First-principles data

r2SCANh run on NaAu(CN)2 (R-3m) finished: net magnetic moment = 0.00 μB/atom
DFT-r2SCAN run on AcOBr (P4/nmm) finished: net magnetic moment = 0.00 μB/atom